Simulation summary

Within AM05, HfNi₆Ge [P6̄m2] is found to have a formation energy of -0.35 eV/atom.